Computed values

SevenNet-l3i5+D3(BJ) (machine-learned potential) gives NiAs-type magnesium telluride (-2% (10-10) biaxial strain) an energy relative to the unstrained cell of 5.168 meV/atom and a mean in-plane stress, positive in tension of -1.649 GPa.

GGA-PBE gives InGaPAs in Pmm2 (+2.4% uniaxial strain along [010]) an energy relative to the unstrained cell of 3.745 meV/atom and a uniaxial stress, positive in tension of 2.028 GPa.

PET-MAD-S 1.6 (machine-learned potential) gives BaPt5 in No. 191 (-0.5% (11-20) biaxial strain) an energy relative to the unstrained cell of 0.858 meV/atom and a mean in-plane stress, positive in tension of -1.405 GPa.

GGA-PBE gives calcium sulphate in No. 216 (uniaxial [111] strain of -1%) an energy relative to the unstrained cell of 0.216 meV/atom and a uniaxial stress, positive in tension of -0.234 GPa.